Calculated properties

Compound; Space group; System; Theory; Change in net spin moment caused by a single vacancy [μ_B]
AsBiMnO₅; P-1; neutral vacant oxygen site; DFT-r2SCAN; 0.00